In2SnPb in I-4m2, #119 (-1% [010] uniaxial strain) was studied in DFT (LDA) (remark: doubtful), where its avg. Fermi velocity vF equals 10.09 10⁵ m/s.
SrMg2Bi2 in I4/mmm, #139 (+1% (001) biaxial strain) was studied in DFT-PBEsol, where its strain energy equals 1.372 meV per atom and its average in-plane stress (σxx + σyy)/2 (tensile > 0) equals 0.716 GPa.
Ca2MnO3 in P-3m1 was studied in optB88-vdW, where its max. atomic spin moment ms equals 4.435 Bohr magnetons.
Within MACE-MPA-0 (machine-learned potential), TiTa2NbC2 in Pm, #6 is found to have a lowest ω_opt(Γ) (< 0 if imaginary) of 108.9 cm^-1.
Within DFT-r2SCAN, BeHg3S2Se2 in Fmm2 is found to have a me* of 0.07 m_e.
SnMoS3Te in P3m1 was studied in r2SCAN+rVV10, where its heat of formation equals -0.47 eV per atom.
VTiSiC3 in P3m1, #156 was studied in DFT (LDA), where its cell volume per atom equals 11.2 Å³ per atom.
Sr6AuN in C2/m, #12 was studied in DFT-PBEsol, where its lowest ω_opt(Γ) (< 0 if imaginary) equals 50.46 cm^-1.